[r2SCAN+rVV10 with HSE06 band edges] P4/nmm NdSF(001) on I-42d CuInSe2(110) (remark: 4f levels left out): valence-band edge of the film above that of the substrate = -1.60 eV, conduction-band edge of the film above that of the substrate = -0.292 eV
[r2SCAN+rVV10] tetragonal BAsO4(100) grown on tetragonal BaHI(001): W_sep = 0.131 J m⁻², shortest interatomic distance across the interface = 3.05 Å, interfacial dipole energy = -0.124 eV
[r2SCAN+rVV10 with HSE06 band edges] rhombohedral Sr2NI(10-14)/tetragonal Cu2HgSiTe4(110) heterojunction: valence-band edge of the film above that of the substrate = -0.543 eV, conduction-band edge of the film above that of the substrate = 1.56 eV
[r2SCAN] Zn3SeS2 (010) in Cc: specific surface energy = 0.47 J m⁻²